MnAu2Zn8 (Immm) by r²SCAN + SOC → manganese orbital moment m_orb for S ∥ a 0.023 μ_B, m_orb(Mn) for M ∥ b 0.017 μ_B
Mn3Na4S8Ti (R-3m, no. 166) by r²SCAN + SOC → MAE/V 0.036 MJ/m³, MAE 0.023 meV per magnetic atom
monoclinic double perovskite HfLa2MgO6, hole carriers by r²SCAN + SOC → peak thermoelectric power factor per relaxation time at 300 K 11 ×10¹⁰ W/(m K² s), peak thermoelectric power factor per relaxation time at 600 K 17 ×10¹⁰ W/(m K² s), peak thermoelectric power factor per relaxation time at 900 K 19 ×10¹⁰ W/(m K² s)
AgAuI6 (P-1, no. 2) by r²SCAN+rVV10 → Vzz at the Au nucleus 8.14 ×10²¹ V/m², quadrupole asymmetry parameter for gold 0.42, magnitude of CQ(Au) 108 MHz, highest ν_NQR(Au) 55.4 MHz
LaHfTaO6 (P-31c), electrons by HSE06 + SOC → absolute Seebeck coefficient S(T = 900 K) at doping level N = 1e+18 cm⁻³ -836 μV K⁻¹, absolute Seebeck coefficient S(T = 900 K) at doping level N = 1e+19 cm⁻³ -637 μV K⁻¹, absolute Seebeck coefficient S(T = 900 K) at doping level N = 1e+20 cm⁻³ -439 μV K⁻¹, absolute Seebeck coefficient S(T = 900 K) at doping level N = 1e+21 cm⁻³ -241 μV K⁻¹
CuPt2Zn5 (I4/mmm, no. 139) by r²SCAN → Vzz at the Pt nucleus -2.58 ×10²¹ V/m², quadrupole asymmetry parameter for platinum 0.00
Au2MgY2 (P4/mbm, no. 127), 197Au nuclear gamma resonance (NGR) spectrum by r²SCAN → Au Mössbauer ΔEQ 2.18 mm/s, Vzz at the Au nucleus 20.5 ×10²¹ V/m², quadrupole asymmetry parameter for gold 0.14
Co2Y3Zn4 (C2/m, no. 12) by r²SCAN + SOC → orbital moment per Co atom for M ∥ [0.55 0 1] 0.086 μ_B
MnCoRhZn (F-43m) by r²SCAN + SOC → Mn orbital moment for magnetization along [1 −1 1] 0.017 μ_B, Rh orbital moment for magnetization along [1 −1 1] -0.011 μ_B, Mn orbital moment for magnetization along [110] 0.019 μ_B
1L PbI2 contacted by TaS2 by r²SCAN+rVV10 with HSE06 band edges (remark: this method failed a lab check: a barrier's change between two contacts, against spectra) → Schottky barrier to the conduction band 1.658 eV
K2Li2USe4 (C2/m) by r²SCAN+rVV10 → Vzz at the K nucleus -0.51 ×10²¹ V/m², quadrupole asymmetry parameter for potassium 0.24, Vzz at the Li nucleus -0.029 ×10²¹ V/m², quadrupole asymmetry parameter for lithium 0.41
BaHgSe2 (Pmc21), Mn on Hg's site, site 2b at 0.5 0.14 0.51, in the growth that favours it most by r²SCAN+rVV10 with HSE06 band edges → defect formation energy E^f for a mid-gap Fermi level 0.22 eV
CoNiPd3 (P21/m, no. 11) by r²SCAN + SOC → MAE/V 0.41 MJ/m³, MAE 0.085 meV per magnetic atom, magnetic anisotropy field HK 1.5 T, κ (magnetic hardness) 1.07, upper bound on (BH)_max 88 kJ/m³
AgCl4HgRb (P21/m, no. 11) by r²SCAN+rVV10 → Vzz at the Hg nucleus -27.0 ×10²¹ V/m², quadrupole asymmetry parameter for mercury 0.83, magnitude of CQ(Hg) 253 MHz, highest ν_NQR(Hg) 140 MHz
Al3MgNi4 (R-3m, no. 166) by r²SCAN → hyperbolic window width 0.00 eV
BiNi2O6Sc (R3, no. 146) by r²SCAN → Curie temperature TC 116 K, mean-field ordering temperature 160 K, paramagnetic Curie–Weiss temperature -163 K, energy span of the magnon dispersion 46 meV
AuSb2Y6 (P-62m, no. 189), 197Au nuclear gamma resonance (NGR) spectrum by r²SCAN+rVV10 → Au Mössbauer ΔEQ 1.63 mm/s, Vzz at the Au nucleus 15.4 ×10²¹ V/m², quadrupole asymmetry parameter for gold 0.00
Br10Ce6Os (P-1, no. 2), 189Os nuclear gamma resonance (NGR) spectrum by r²SCAN → nuclear quadrupole coupling constant of osmium -39.04 mm/s, Vzz at the Os nucleus -54.8 ×10²¹ V/m², quadrupole asymmetry parameter for osmium 0.12
t-lanthanum orthoniobate, electron transport by HSE06 + SOC → absolute Seebeck coefficient S(T = 300 K) at doping level N = 1e+18 cm⁻³ -736 μV K⁻¹, absolute Seebeck coefficient S(T = 300 K) at doping level N = 1e+19 cm⁻³ -538 μV K⁻¹, absolute Seebeck coefficient S(T = 300 K) at doping level N = 1e+20 cm⁻³ -340 μV K⁻¹, absolute Seebeck coefficient S(T = 300 K) at doping level N = 1e+21 cm⁻³ -149 μV K⁻¹
Ag2In2Te3Se (C2) by r²SCAN+rVV10 → rms displacement u_rms of Te along [100] at T = 298 K 0.147 Å, root-mean-square displacement of tellurium atoms along b at 298 K 0.140 Å, u_rms,∥c(Te, 298 K) 0.135 Å, rms displacement u_rms of Se along [100] at T = 298 K 0.129 Å, root-mean-square displacement of selenium atoms along b at 298 K 0.135 Å, u_rms,∥c(Se, 298 K) 0.141 Å
MoSe8W3 (P-6m2, no. 187) by HSE06 + SOC → intrinsic c-axis conductivity per unit relaxation time (σc/τ) at T = 600 K 4.8e-06 ×10¹⁸ per Ω m s, intrinsic c-axis conductivity per unit relaxation time (σc/τ) at T = 900 K 0.00058 ×10¹⁸ per Ω m s
HgMgSe2 (Cm, no. 8) by r²SCAN+rVV10 → Mg root mean square displacement (1D RMSD) at 0 K 0.063 Å, Hg root mean square displacement (1D RMSD) at 0 K 0.045 Å, Se root mean square displacement (1D RMSD) at 0 K 0.046 Å
As2Ba2Cd (Cmc21, no. 36), hole carriers by r²SCAN + SOC (remark: The undoped crystal's own electrons and holes change the coefficient by 10 μV/K or more up to 10¹⁸ per cm³ at 900 K, and the second set's often at heavier doping and lower temperature too. Those values hang on the gap, and on giving electrons and holes the same relaxation time. r2SCAN usually makes a gap too narrow. HSE06 gives these bands a gap of 1.03 eV) → peak thermoelectric power factor per relaxation time at 600 K 15 ×10¹⁰ W/(m K² s)
Ir3Zr7 (P63mc, no. 186) by r²SCAN → Vzz at the Ir nucleus 41.0 ×10²¹ V/m², quadrupole asymmetry parameter for iridium 0.25, magnitude of CQ(Ir) 810 MHz, highest ν_NQR(Ir) 409 MHz
tetragonal yttrium dicarbide, at T = 300 K by r²SCAN → percent of heat-carrying phonon scattering due to four-phonon processes 35, Wigner coherence term as a percentage of total κL 0.00
P6Sn2Sr5 (Pbam, no. 55), hole carriers by r²SCAN + SOC (remark: The undoped crystal's own electrons and holes change the coefficient by 10 μV/K or more up to 10¹⁸ per cm³ at 600 K and up to 10¹⁹ at 900 K, and the second set's often at heavier doping and lower temperature too. Those values hang on the gap, and on giving electrons and holes the same relaxation time. r2SCAN usually makes a gap too narrow. HSE06 gives these bands a gap of 1.02 eV) → absolute Seebeck coefficient S(T = 900 K) at doping level N = 1e+18 cm⁻³ 0 μV K⁻¹
non-crystalline ZrO (atomic ratio Zr:O = 33.3:66.7), Fe substitutional on Zr by HSE06 (remark: this method failed its lab check; a learned potential made the glass; the carrier often lies away from the defect) → site-to-site standard deviation of the ε(-2/-3) transition level relative to the valence band maximum 0.21 eV
CaIrB (Cmce), 193Ir Mössbauer spectrum by r²SCAN → Ir Mössbauer ΔEQ -9.03 mm/s, Vzz at the Ir nucleus -58.0 ×10²¹ V/m², quadrupole asymmetry parameter for iridium 0.23
Li3Ru2O6 (C2/m) by r²SCAN shifted to the HSE06 gap → 589 nm refractive index 2.18
o-hafnium dioxide (Pca21, no. 29), Co interstitial by r²SCAN with HSE06 band edges → zero-phonon line for electron capture in charge state +2 3.50 eV
Fe2CoIr3 (Cmmm) by r²SCAN → average QTAIM charge of Fe 0.85 e, average QTAIM charge of Co 0.58 e, average QTAIM charge of Ir -0.76 e
Li2HgS2 (C2/m) by r²SCAN → Vzz at the Hg nucleus -75.0 ×10²¹ V/m², quadrupole asymmetry parameter for mercury 0.10, magnitude of CQ(Hg) 702 MHz, highest ν_NQR(Hg) 351 MHz